First-principles data

* Mg2PbZnSe4 in #121: GGA-PBEsol direction-averaged hole mass mh (harmonic mean) 0.726 m₀, GH 7.07 GPa, Young's modulus E in the Hill approximation 20.16 GPa, elastic stiffness c11 63.57 GPa, elastic stiffness c12 42.56 GPa